Relaxed structures from a DFT study of Nb on Si's site at the C core of the basal 90° Shockley partial in SiC (P63mc)

They can include metastable forms and reference structures, such as a clean host or a free molecule. Learned potentials proposed many of the starting structures, and made any amorphous part.

The defect in the dipole's cell (C448NbSi447, charge -1), relaxed in r2SCAN:
896
Lattice="19.5304 -20.1947 -1.4829 17.7455 20.1947 1.5496 0 0 12.3107" pbc="T T T"
C 7.031 -2.957 -0.084
Si 5.328 -2.248 -0.084
C 19.1 -17.971 -0.022
Si 20.902 -17.35 -0.018
C 20.984 -15.452 0.003
C 15.688 -15.425 -0.009
Si 17.463 -14.802 0
Si 22.778 -14.829 0.012
C 17.499 -12.908 0.018
C 22.815 -12.92 0.033
Si 15.737 -12.276 0.016
Si 21.043 -12.287 0.028
C 10.429 -10.415 0.021
C 15.737 -10.397 0.031
C 21.052 -10.39 0.043
Si 13.963 -9.778 0.03
Si 19.273 -9.76 0.041
C 8.649 -7.95 0.007
C 13.943 -7.902 0.045
Si 10.421 -7.35 0.033
C 31.811 -5.316 0.031
Si 6.946 -4.835 -0.035
Si 28.179 -4.574 0.038
C 33.731 -2.812 0
C 28.168 -2.6 0.003
Si 31.965 -2.149 -0.018
Si 26.389 -12.31 0.053
C 26.399 -10.391 0.056
Si 24.619 -9.746 0.053
C 19.251 -7.864 0.056
C 24.616 -7.828 0.065
C 29.972 -7.822 0.053
Si 15.697 -7.258 0.053
Si 21.023 -7.23 0.063
Si 26.399 -7.176 0.067
C 10.415 -5.505 0.051
C 15.648 -5.377 0.073
C 20.97 -5.339 0.082
C 26.383 -5.254 0.08
Si 12.14 -4.81 0.062
Si 17.394 -4.728 0.08
Si 22.738 -4.692 0.091
C 12.089 -2.934 0.089
C 17.285 -2.836 0.1
C 22.623 -2.799 0.12
Si 10.323 -2.354 0.075
Si 15.487 -2.219 0.103
Si 20.796 -2.187 0.111
Si 26.225 -2.075 0.131
C 10.07 -0.521 0.129
C 15.272 -0.335 0.127
C 20.581 -0.304 0.129
Si 18.774 0.322 0.115
Si 13.439 0.272 0.151
Si 24.048 0.369 0.19
C 25.842 -0.22 0.298
C 29.619 -0.194 1.305
C 2.897 -0.32 1.443
Si 4.739 0.268 1.396
Si 31.409 0.386 1.429
Si 18.244 -17.335 1.518
C 18.328 -15.442 1.536
Si 14.833 -14.777 1.532
Si 20.111 -14.814 1.544
Si 7.769 -7.339 1.539
C 7.78 -5.482 1.527
C 4.431 -2.887 1.473
C 30.996 -2.758 1.534
Si 7.833 -2.419 1.524
Si 2.709 -2.215 1.469
Si 34.666 -2.186 1.533
Si 29.207 -2.05 1.502
C 7.817 -0.621 1.515
C 34.872 -0.292 1.497
Si 36.678 0.331 1.513
C 4.941 2.18 1.461
C 31.585 2.275 1.502
Si 6.776 2.798 1.494
Si 33.359 2.881 1.518
Si 28.166 3.021 1.526
C 6.815 4.705 1.523
C 28.179 4.869 1.541
Si 29.949 5.452 1.541
Si 10.43 10.441 1.545
C 15.799 12.31 1.533
C 21.102 12.284 1.539
Si 17.584 12.932 1.532
Si 22.876 12.893 1.54
Si 12.242 12.976 1.531
C 17.642 14.823 1.513
C 22.914 14.769 1.52
Si 14.097 15.485 1.508
Si 19.435 15.451 1.511
C 19.55 17.346 1.484
Si 17.809 17.995 1.482
C 23.654 -15.468 1.551
C 14.857 -12.894 1.552
C 20.151 -12.913 1.563
C 25.486 -12.932 1.589
Si 13.092 -12.271 1.551
Si 18.384 -12.283 1.56
Si 23.711 -12.291 1.577
C 13.088 -10.406 1.565
C 18.389 -10.394 1.576
C 23.724 -10.385 1.588
Si 11.313 -9.803 1.563
Si 16.614 -9.765 1.574
Si 21.942 -9.753 1.586
Si 27.292 -9.744 1.598
C 11.302 -7.943 1.571
C 16.59 -7.876 1.589
C 21.928 -7.849 1.6
C 27.296 -7.816 1.603
Si 13.053 -7.292 1.583
Si 18.353 -7.243 1.597
Si 23.707 -7.209 1.607
Si 29.079 -7.169 1.591
C 13.018 -5.421 1.603
C 18.298 -5.356 1.615
C 23.666 -5.309 1.625
C 29.091 -5.234 1.578
Si 9.542 -4.882 1.579
Si 14.75 -4.749 1.612
Si 20.055 -4.714 1.624
Si 30.923 -4.659 1.566
Si 25.446 -4.645 1.63
C 9.552 -3.035 1.616
C 14.649 -2.858 1.637
C 19.938 -2.821 1.646
Si 12.855 -2.255 1.641
Si 18.128 -2.201 1.641
C 10.498 2.097 1.625
C 15.941 2.201 1.631
C 21.252 2.229 1.637
C 26.431 2.39 1.636
Si 12.299 2.761 1.627
Si 17.702 2.836 1.627
Si 22.988 2.877 1.64
C 12.239 4.673 1.593
C 17.617 4.725 1.603
C 22.923 4.76 1.608
Si 8.629 5.297 1.562
Si 14.022 5.329 1.595
Si 19.381 5.364 1.602
Si 24.665 5.432 1.595
C 8.638 7.229 1.555
C 13.994 7.24 1.574
C 19.341 7.257 1.581
C 24.644 7.301 1.577
C 29.954 7.32 1.559
Si 12.207 7.868 1.568
Si 17.56 7.879 1.576
Si 22.87 7.895 1.579
Si 28.18 7.923 1.562
C 12.208 9.782 1.552
C 17.551 9.77 1.557
C 22.858 9.766 1.564
Si 15.777 10.408 1.552
Si 21.091 10.398 1.558
Si 26.398 10.383 1.566
C 25.352 -2.745 1.666
Si 23.489 -2.156 1.664
C 12.554 -0.378 1.706
C 17.926 -0.316 1.654
C 23.222 -0.279 1.715
Si 10.615 0.173 1.735
Si 16.109 0.307 1.659
Si 21.421 0.338 1.672
Si 26.624 0.545 1.88
Si 28.831 0.549 2.808
Si 7.253 0.24 2.948
C 6.97 -3.023 3.049
Si 5.299 -2.263 3.02
C 5.461 -0.36 2.997
C 32.233 -0.263 2.982
Si 2.052 0.317 2.987
Si 34.032 0.348 3.03
C 7.635 2.124 3.034
C 2.234 2.211 3.005
C 29.008 2.395 3.043
Si 4.052 2.822 3.004
Si 30.767 2.944 3.048
Si 16.777 15.465 3.048
C 16.889 17.362 3.026
C 19.098 -17.971 3.058
Si 20.898 -17.347 3.064
C 20.981 -15.451 3.083
C 15.688 -15.425 3.069
Si 17.463 -14.802 3.077
Si 22.775 -14.827 3.092
C 17.499 -12.908 3.096
C 22.814 -12.919 3.111
Si 15.737 -12.276 3.094
Si 21.042 -12.287 3.106
Si 26.388 -12.31 3.132
C 10.429 -10.415 3.098
C 15.736 -10.397 3.108
C 21.052 -10.39 3.12
C 26.4 -10.391 3.135
Si 13.963 -9.777 3.106
Si 19.273 -9.76 3.118
Si 24.619 -9.746 3.131
C 8.648 -7.95 3.083
C 13.942 -7.9 3.119
C 19.252 -7.864 3.133
C 24.616 -7.828 3.143
C 29.972 -7.822 3.131
Si 10.417 -7.344 3.105
Si 15.696 -7.257 3.129
Si 21.023 -7.23 3.141
Si 26.399 -7.176 3.145
C 10.406 -5.493 3.12
C 15.646 -5.375 3.147
C 31.811 -5.316 3.108
Si 6.921 -4.87 3.067
Si 12.133 -4.807 3.142
Si 28.179 -4.574 3.115
C 33.731 -2.812 3.078
C 28.168 -2.601 3.08
Si 31.965 -2.149 3.06
C 34.203 2.239 3.056
Si 9.523 2.676 3.134
C 9.52 4.623 3.115
C 14.937 4.708 3.138
C 20.278 4.737 3.145
C 25.547 4.832 3.134
C 30.812 4.816 3.075
Si 5.925 5.348 3.056
Si 11.316 5.292 3.124
Si 16.71 5.351 3.137
Si 22.032 5.382 3.142
Si 27.301 5.467 3.091
C 11.31 7.221 3.106
C 16.672 7.251 3.117
C 21.997 7.267 3.12
C 27.296 7.327 3.099
Si 9.531 7.868 3.095
Si 14.885 7.872 3.111
Si 20.221 7.883 3.117
Si 25.521 7.914 3.112
C 9.538 9.793 3.085
C 14.882 9.772 3.093
C 20.208 9.766 3.099
C 25.512 9.773 3.105
Si 13.106 10.418 3.088
Si 18.438 10.403 3.093
Si 23.74 10.389 3.1
C 13.126 12.33 3.072
C 18.456 12.297 3.074
C 23.741 12.261 3.084
Si 14.919 12.945 3.069
Si 20.234 12.918 3.074
C 14.973 14.841 3.051
C 20.286 14.803 3.055
Si 22.07 15.42 3.055
C 20.97 -5.339 3.159
C 26.383 -5.254 3.158
Si 17.392 -4.727 3.156
Si 22.739 -4.692 3.169
C 12.069 -2.923 3.178
C 17.278 -2.835 3.176
C 22.624 -2.799 3.197
Si 10.295 -2.384 3.197
Si 15.477 -2.217 3.176
Si 20.796 -2.187 3.187
Si 26.226 -2.075 3.208
C 15.248 -0.333 3.199
C 20.581 -0.303 3.206
Si 13.402 0.272 3.225
Si 18.774 0.323 3.19
C 13.242 2.169 3.174
C 18.609 2.215 3.169
C 23.869 2.26 3.186
Si 15.016 2.813 3.164
Si 20.359 2.851 3.171
Si 25.571 2.971 3.173
Si 24.049 0.37 3.268
C 25.843 -0.22 3.376
C 9.839 -0.554 3.452
C 8.247 -0.546 4.246
C 29.618 -0.194 4.383
Si 7.869 -2.388 4.542
C 2.868 -0.319 4.543
Si 4.67 0.297 4.525
Si 31.408 0.386 4.507
C 17.987 19.89 4.54
Si 18.243 -17.333 4.598
C 23.651 -15.465 4.633
C 18.327 -15.441 4.615
Si 14.833 -14.777 4.61
Si 20.11 -14.812 4.623
C 14.857 -12.894 4.629
C 20.151 -12.912 4.641
Si 13.092 -12.271 4.628
Si 18.383 -12.283 4.638
C 13.088 -10.405 4.641
Si 11.313 -9.803 4.638
C 11.301 -7.942 4.644
Si 7.768 -7.354 4.621
C 7.779 -5.505 4.61
Si 30.923 -4.659 4.644
C 4.41 -2.886 4.562
C 30.996 -2.758 4.611
Si 2.692 -2.216 4.558
Si 34.664 -2.186 4.612
Si 29.207 -2.05 4.58
C 34.869 -0.292 4.577
Si 36.673 0.332 4.596
C 4.911 2.192 4.553
C 31.585 2.275 4.58
Si 6.753 2.791 4.565
Si 33.359 2.881 4.596
Si 28.166 3.021 4.603
C 6.809 4.695 4.597
C 28.179 4.868 4.619
Si 8.623 5.288 4.641
Si 29.949 5.451 4.618
C 8.636 7.224 4.633
C 29.954 7.32 4.636
Si 12.204 7.863 4.643
Si 28.18 7.923 4.639
C 12.207 9.779 4.628
C 17.551 9.769 4.635
C 22.857 9.765 4.64
Si 10.43 10.44 4.623
Si 15.777 10.407 4.629
Si 21.088 10.395 4.635
Si 26.398 10.384 4.642
C 15.798 12.309 4.611
C 21.096 12.277 4.617
Si 17.583 12.931 4.609
Si 22.867 12.881 4.62
Si 12.241 12.976 4.608
C 22.896 14.749 4.603
C 17.64 14.822 4.591
Si 14.097 15.485 4.586
Si 19.432 15.451 4.589
C 19.544 17.346 4.566
Si 17.804 17.994 4.561
C 25.486 -12.937 4.666
Si 23.711 -12.293 4.656
C 18.389 -10.394 4.653
C 23.725 -10.386 4.666
Si 16.614 -9.765 4.651
Si 21.942 -9.754 4.663
Si 27.292 -9.744 4.676
C 16.59 -7.876 4.665
C 21.929 -7.85 4.677
C 27.296 -7.815 4.681
Si 13.053 -7.294 4.658
Si 18.353 -7.243 4.673
Si 23.707 -7.209 4.684
Si 29.079 -7.169 4.669
C 13.019 -5.422 4.677
C 18.298 -5.355 4.691
C 23.666 -5.309 4.702
C 29.091 -5.234 4.656
Si 9.538 -4.91 4.665
Si 14.751 -4.75 4.688
Si 20.055 -4.713 4.7
Si 25.446 -4.645 4.707
C 9.548 -3.079 4.717
C 14.651 -2.859 4.713
C 19.938 -2.821 4.722
C 25.353 -2.745 4.744
Si 12.86 -2.259 4.724
Si 18.128 -2.201 4.715
Si 23.489 -2.156 4.741
C 17.925 -0.316 4.726
Si 16.106 0.308 4.727
Si 21.423 0.338 4.749
C 10.5 2.087 4.707
C 15.941 2.201 4.705
C 21.253 2.229 4.714
C 26.431 2.39 4.714
Si 12.298 2.764 4.702
Si 17.702 2.836 4.703
Si 22.989 2.877 4.718
C 12.236 4.671 4.67
C 17.617 4.725 4.68
C 22.923 4.76 4.685
Si 14.019 5.329 4.671
Si 19.381 5.364 4.679
Si 24.665 5.431 4.672
C 13.992 7.239 4.652
C 19.341 7.257 4.658
C 24.644 7.3 4.654
Si 17.559 7.878 4.653
Si 22.87 7.895 4.656
C 12.562 -0.378 4.793
C 23.223 -0.279 4.792
Si 10.672 0.182 4.901
Si 26.624 0.545 4.958
Si 7.471 0.213 5.859
Si 28.831 0.549 5.886
C 5.592 -0.359 6.001
C 19.096 -17.969 6.138
Si 20.897 -17.344 6.146
C 15.688 -15.425 6.146
Si 6.933 -4.853 6.132
C 7.003 -2.983 6.092
Si 5.322 -2.256 6.08
Si 31.964 -2.149 6.138
C 32.231 -0.262 6.06
Si 2.043 0.321 6.08
Si 34.029 0.349 6.11
C 7.673 2.114 6.076
C 2.228 2.215 6.089
C 34.202 2.239 6.134
C 29.008 2.395 6.121
Si 4.044 2.831 6.093
Si 30.767 2.944 6.126
Si 5.926 5.341 6.135
C 13.125 12.329 6.149
Si 14.919 12.944 6.146
C 14.972 14.84 6.129
C 20.28 14.802 6.135
Si 22.061 15.416 6.135
Si 16.775 15.465 6.127
C 16.887 17.362 6.106
C 20.98 -15.449 6.162
Si 17.463 -14.802 6.156
Si 22.774 -14.826 6.173
C 17.499 -12.908 6.173
C 22.813 -12.918 6.19
Si 15.737 -12.276 6.171
Si 21.041 -12.286 6.185
Si 26.389 -12.31 6.209
C 10.43 -10.417 6.175
C 15.737 -10.397 6.186
C 21.052 -10.39 6.198
C 26.4 -10.392 6.212
Si 13.963 -9.779 6.183
Si 19.272 -9.76 6.196
Si 24.619 -9.746 6.209
C 8.65 -7.958 6.162
C 13.943 -7.902 6.194
C 19.251 -7.864 6.21
C 24.616 -7.828 6.221
C 29.972 -7.822 6.208
Si 10.421 -7.355 6.184
Si 15.697 -7.259 6.205
Si 21.023 -7.23 6.218
Si 26.399 -7.176 6.223
C 10.413 -5.509 6.2
C 15.649 -5.377 6.222
C 20.97 -5.339 6.236
C 26.383 -5.254 6.236
C 31.81 -5.316 6.186
Si 12.14 -4.819 6.221
Si 17.395 -4.728 6.232
Si 22.739 -4.692 6.246
Si 28.179 -4.574 6.193
C 33.73 -2.812 6.156
C 28.168 -2.601 6.158
C 13.249 2.169 6.247
C 18.611 2.215 6.244
Si 9.543 2.687 6.211
Si 15.021 2.816 6.239
Si 20.36 2.851 6.247
C 9.527 4.628 6.193
C 14.938 4.71 6.214
C 20.279 4.737 6.223
C 25.547 4.831 6.212
C 30.812 4.816 6.152
Si 11.32 5.295 6.202
Si 16.711 5.352 6.214
Si 22.032 5.382 6.219
Si 27.301 5.467 6.168
C 11.311 7.221 6.184
C 16.673 7.251 6.194
C 21.997 7.266 6.198
C 27.296 7.326 6.176
Si 9.531 7.867 6.172
Si 14.885 7.872 6.188
Si 20.221 7.882 6.195
Si 25.521 7.913 6.189
C 9.537 9.792 6.162
C 14.882 9.772 6.17
C 20.207 9.765 6.177
C 25.512 9.772 6.182
Si 13.105 10.417 6.164
Si 18.438 10.402 6.171
Si 23.738 10.384 6.178
C 18.455 12.297 6.152
C 23.739 12.254 6.162
Si 20.232 12.916 6.152
C 12.088 -2.937 6.257
C 17.284 -2.836 6.251
C 22.624 -2.799 6.274
Si 10.32 -2.407 6.28
Si 15.487 -2.219 6.251
Si 20.797 -2.187 6.263
Si 26.226 -2.075 6.286
C 15.265 -0.334 6.271
C 20.583 -0.304 6.281
Si 13.431 0.274 6.302
Si 18.778 0.322 6.263
Si 24.049 0.37 6.346
C 23.868 2.26 6.263
Si 25.571 2.971 6.25
C 9.906 -0.574 6.55
C 25.842 -0.22 6.454
C 8.325 -0.556 7.244
C 29.618 -0.194 7.461
C 4.428 -2.879 7.627
Si 7.897 -2.385 7.607
Si 2.707 -2.215 7.629
C 2.922 -0.319 7.6
Si 4.76 0.288 7.571
Si 31.407 0.386 7.585
C 4.935 2.184 7.62
Si 6.777 2.768 7.627
C 19.538 17.345 7.65
Si 17.799 17.994 7.644
C 17.982 19.891 7.626
Si 18.242 -17.332 7.676
C 23.657 -15.471 7.707
C 18.326 -15.44 7.693
Si 14.833 -14.777 7.688
Si 20.11 -14.812 7.702
C 14.858 -12.895 7.707
C 20.15 -12.912 7.719
C 25.488 -12.94 7.741
Si 13.093 -12.272 7.706
Si 18.383 -12.283 7.716
Si 23.713 -12.294 7.733
C 13.09 -10.407 7.719
C 18.389 -10.394 7.731
C 23.725 -10.386 7.744
Si 11.314 -9.807 7.716
Si 16.614 -9.765 7.728
Si 21.942 -9.754 7.741
C 11.305 -7.949 7.722
C 16.59 -7.876 7.743
Si 7.768 -7.353 7.694
Si 13.057 -7.301 7.735
Si 29.079 -7.169 7.746
C 7.781 -5.502 7.678
C 29.091 -5.234 7.734
Si 9.545 -4.921 7.743
Si 30.923 -4.659 7.722
C 30.995 -2.758 7.689
Si 34.663 -2.185 7.691
Si 29.207 -2.05 7.658
C 34.866 -0.291 7.656
Si 36.668 0.333 7.676
C 31.584 2.275 7.658
Si 33.359 2.882 7.674
Si 28.166 3.021 7.681
C 6.819 4.681 7.668
C 12.241 4.673 7.747
C 28.179 4.868 7.696
Si 8.628 5.289 7.717
Si 14.023 5.331 7.748
Si 24.665 5.431 7.75
Si 29.949 5.451 7.696
C 8.636 7.224 7.71
C 13.994 7.241 7.729
C 19.342 7.257 7.736
C 24.644 7.3 7.732
C 29.955 7.319 7.714
Si 12.206 7.865 7.721
Si 17.56 7.879 7.73
Si 22.87 7.893 7.734
Si 28.181 7.921 7.716
C 12.207 9.78 7.705
C 17.551 9.77 7.712
C 22.856 9.763 7.719
Si 10.43 10.441 7.7
Si 15.777 10.407 7.706
Si 21.089 10.395 7.713
Si 26.399 10.378 7.721
C 15.798 12.309 7.688
C 21.098 12.28 7.695
Si 17.583 12.931 7.688
Si 22.871 12.885 7.697
Si 12.241 12.976 7.685
C 17.638 14.822 7.67
C 22.905 14.758 7.678
Si 19.429 15.45 7.67
Si 14.097 15.485 7.664
Si 27.292 -9.744 7.753
C 21.928 -7.85 7.755
C 27.296 -7.815 7.758
Si 18.353 -7.243 7.751
Si 23.707 -7.209 7.762
C 13.028 -5.433 7.752
C 18.299 -5.356 7.768
C 23.666 -5.309 7.78
Si 14.758 -4.755 7.765
Si 20.056 -4.714 7.778
Si 25.445 -4.645 7.785
C 9.566 -3.094 7.793
C 14.669 -2.864 7.787
C 19.941 -2.822 7.799
C 25.352 -2.745 7.822
Si 12.886 -2.267 7.799
Si 18.133 -2.202 7.791
Si 23.488 -2.156 7.819
C 17.937 -0.317 7.8
Si 16.127 0.308 7.799
Si 21.421 0.338 7.826
C 10.52 2.078 7.78
C 15.948 2.202 7.78
C 21.251 2.229 7.792
C 26.431 2.39 7.792
Si 12.31 2.766 7.777
Si 17.706 2.837 7.779
Si 22.988 2.876 7.795
C 17.619 4.727 7.757
C 22.923 4.76 7.763
Si 19.382 5.365 7.757
C 12.614 -0.382 7.863
C 23.221 -0.279 7.87
Si 10.742 0.162 7.982
Si 26.623 0.545 8.036
Si 7.529 0.196 8.916
Si 28.83 0.549 8.964
C 7.006 -2.997 9.147
C 5.641 -0.367 9.072
C 32.23 -0.262 9.139
Si 2.066 0.319 9.142
C 19.1 -17.97 9.212
Si 20.903 -17.348 9.219
C 20.983 -15.451 9.238
C 15.688 -15.424 9.225
Si 17.462 -14.802 9.234
Si 22.778 -14.829 9.248
Si 15.737 -12.276 9.249
C 8.65 -7.955 9.239
Si 6.934 -4.859 9.202
C 33.729 -2.812 9.234
C 28.168 -2.6 9.236
Si 5.338 -2.259 9.154
Si 31.964 -2.149 9.216
Si 34.028 0.349 9.188
C 7.699 2.106 9.154
C 2.239 2.214 9.161
C 34.201 2.24 9.213
C 29.008 2.395 9.199
Si 4.062 2.82 9.168
Si 30.766 2.944 9.204
C 30.812 4.816 9.23
Si 5.931 5.335 9.207
Si 27.301 5.467 9.246
Si 9.533 7.87 9.248
C 9.538 9.794 9.239
C 14.883 9.774 9.247
Si 13.106 10.419 9.241
Si 18.438 10.403 9.249
C 13.126 12.33 9.227
C 18.456 12.298 9.23
C 23.74 12.254 9.239
Si 14.919 12.945 9.224
Si 20.234 12.917 9.23
C 14.972 14.84 9.207
C 20.285 14.804 9.211
Si 22.068 15.42 9.21
Si 16.775 15.464 9.206
C 16.885 17.361 9.185
C 17.499 -12.908 9.251
C 22.815 -12.92 9.266
Si 21.042 -12.287 9.262
Si 26.39 -12.31 9.285
C 10.43 -10.417 9.254
C 15.737 -10.397 9.264
C 21.052 -10.39 9.276
C 26.4 -10.391 9.289
Si 13.964 -9.779 9.262
Si 19.273 -9.76 9.274
Si 24.62 -9.746 9.286
C 13.943 -7.903 9.275
C 19.251 -7.864 9.288
C 24.616 -7.828 9.298
C 29.972 -7.822 9.286
Si 10.424 -7.36 9.261
Si 15.698 -7.26 9.284
Si 21.023 -7.231 9.296
Si 26.399 -7.176 9.3
C 10.422 -5.518 9.275
C 15.651 -5.379 9.302
C 20.97 -5.339 9.314
C 26.383 -5.254 9.313
C 31.81 -5.316 9.264
Si 12.153 -4.831 9.296
Si 17.397 -4.729 9.31
Si 22.738 -4.693 9.324
Si 28.179 -4.574 9.271
C 12.124 -2.96 9.326
C 17.291 -2.838 9.329
Si 10.369 -2.432 9.341
Si 15.498 -2.221 9.329
Si 20.796 -2.187 9.343
C 15.3 -0.335 9.34
Si 18.775 0.321 9.344
C 13.266 2.173 9.319
C 18.609 2.214 9.324
C 23.868 2.26 9.341
Si 9.565 2.692 9.281
Si 15.03 2.82 9.315
Si 20.359 2.851 9.326
Si 25.57 2.971 9.328
C 9.534 4.633 9.267
C 14.944 4.713 9.291
C 20.278 4.737 9.301
C 25.547 4.831 9.29
Si 11.326 5.3 9.278
Si 16.715 5.354 9.291
Si 22.032 5.381 9.298
C 11.314 7.226 9.262
C 16.675 7.253 9.272
C 21.997 7.266 9.276
C 27.296 7.326 9.254
Si 14.888 7.874 9.265
Si 20.221 7.883 9.273
Si 25.521 7.912 9.267
C 20.207 9.765 9.255
C 25.512 9.77 9.261
Si 23.739 10.384 9.255
C 22.623 -2.799 9.353
Si 26.225 -2.075 9.364
C 20.582 -0.304 9.361
Si 13.489 0.277 9.362
Si 24.048 0.369 9.423
C 25.842 -0.22 9.531
C 10.013 -0.611 9.563
C 8.496 -0.645 10.167
C 29.617 -0.194 10.539
Si 7.933 -2.392 10.637
C 4.433 -2.887 10.695
Si 2.715 -2.212 10.7
Si 29.207 -2.05 10.736
C 2.921 -0.318 10.661
C 34.872 -0.291 10.731
Si 4.784 0.273 10.653
Si 36.678 0.332 10.748
Si 31.407 0.386 10.663
C 4.952 2.179 10.697
C 31.584 2.275 10.736
Si 6.794 2.767 10.707
C 6.824 4.686 10.741
C 17.641 14.823 10.747
Si 14.097 15.485 10.742
Si 19.433 15.451 10.746
C 19.546 17.346 10.721
Si 17.806 17.995 10.717
C 17.994 19.891 10.692
Si 18.244 -17.334 10.752
C 23.659 -15.472 10.783
C 18.327 -15.441 10.77
Si 14.833 -14.777 10.766
Si 20.111 -14.814 10.778
C 14.857 -12.894 10.785
C 20.151 -12.913 10.796
C 25.489 -12.939 10.817
Si 13.092 -12.271 10.784
Si 18.384 -12.283 10.794
Si 23.713 -12.294 10.809
C 13.089 -10.406 10.798
C 18.389 -10.394 10.809
C 23.725 -10.387 10.821
Si 11.314 -9.805 10.796
Si 16.614 -9.765 10.807
Si 21.943 -9.754 10.819
Si 27.292 -9.744 10.83
C 11.304 -7.946 10.805
C 16.589 -7.876 10.822
C 21.928 -7.85 10.833
C 27.296 -7.815 10.836
Si 7.769 -7.348 10.772
Si 13.056 -7.299 10.817
Si 18.352 -7.243 10.83
Si 23.707 -7.209 10.84
Si 29.079 -7.169 10.824
C 7.785 -5.498 10.753
C 13.027 -5.431 10.837
C 18.298 -5.356 10.848
C 29.091 -5.234 10.812
Si 9.553 -4.923 10.815
Si 14.759 -4.755 10.845
Si 30.923 -4.659 10.8
C 9.589 -3.11 10.847
C 30.995 -2.758 10.767
Si 34.666 -2.185 10.767
C 10.543 2.1 10.842
Si 12.323 2.778 10.848
Si 33.358 2.882 10.752
Si 28.166 3.021 10.759
C 12.251 4.684 10.824
C 17.618 4.726 10.836
C 22.923 4.76 10.841
C 28.179 4.869 10.774
Si 8.634 5.297 10.79
Si 14.029 5.336 10.825
Si 19.381 5.365 10.835
Si 24.665 5.431 10.828
Si 29.949 5.451 10.774
C 8.638 7.229 10.786
C 13.998 7.244 10.806
C 19.341 7.257 10.814
C 24.644 7.3 10.81
C 29.955 7.32 10.792
Si 12.209 7.87 10.797
Si 17.56 7.879 10.809
Si 22.87 7.894 10.812
Si 28.181 7.922 10.794
C 12.209 9.783 10.782
C 17.551 9.77 10.791
C 22.857 9.764 10.797
Si 10.431 10.442 10.777
Si 15.777 10.408 10.784
Si 21.089 10.396 10.791
Si 26.398 10.38 10.798
C 15.799 12.309 10.766
C 21.099 12.279 10.772
Si 17.584 12.931 10.765
Si 22.872 12.884 10.773
Si 12.241 12.976 10.763
C 22.907 14.754 10.752
C 23.666 -5.309 10.858
Si 20.056 -4.714 10.857
Si 25.445 -4.644 10.863
C 14.675 -2.866 10.867
C 19.94 -2.822 10.879
C 25.352 -2.745 10.899
Si 12.895 -2.266 10.872
Si 18.131 -2.203 10.874
Si 23.488 -2.156 10.897
C 12.691 -0.377 10.9
C 17.932 -0.317 10.885
C 23.221 -0.279 10.948
Si 16.118 0.307 10.888
Si 21.421 0.338 10.905
C 15.943 2.201 10.863
C 21.251 2.229 10.871
C 26.431 2.39 10.87
Si 17.704 2.836 10.859
Si 22.988 2.876 10.873
Si 10.863 0.178 10.97
Si 26.623 0.545 11.114
Si 28.83 0.549 12.042
Nb 7.885 0.19 12.142
C 5.549 -0.404 12.159
C 32.232 -0.263 12.215
Si 2.07 0.315 12.211
C 2.241 2.211 12.235
Si 4.064 2.817 12.238
Si 34.032 0.349 12.263
C 34.203 2.239 12.289
C 7.742 2.265 12.28
C 29.008 2.395 12.277
Si 30.766 2.944 12.281
C 9.554 4.669 12.343
C 30.812 4.817 12.308
Si 5.933 5.336 12.284
Si 27.301 5.467 12.324
C 11.32 7.235 12.339
C 27.296 7.326 12.332
Si 9.534 7.87 12.327
Si 14.887 7.873 12.344
Si 25.521 7.913 12.345
C 9.538 9.794 12.317
C 14.883 9.773 12.326
C 20.208 9.766 12.333
C 25.512 9.772 12.339
Si 13.106 10.419 12.32
Si 18.439 10.403 12.327
Si 23.739 10.387 12.333
C 13.126 12.33 12.305
C 18.457 12.298 12.308
C 23.74 12.257 12.316
Si 14.919 12.945 12.302
Si 20.235 12.918 12.307
C 14.973 14.841 12.284
C 20.287 14.803 12.287
Si 22.071 15.421 12.282
Si 16.777 15.465 12.282
C 16.889 17.362 12.26
C 13.248 2.17 12.407
C 18.608 2.215 12.403
C 23.868 2.26 12.419
Si 9.6 2.752 12.359
Si 15.02 2.815 12.398
Si 20.358 2.851 12.404
Si 25.57 2.971 12.406
C 14.94 4.71 12.371
C 20.278 4.737 12.379
C 25.547 4.831 12.368
Si 11.338 5.316 12.356
Si 16.712 5.352 12.37
Si 22.032 5.382 12.375
C 16.674 7.252 12.35
C 21.997 7.267 12.354
Si 20.221 7.883 12.351
C 17.997 19.89 13.767
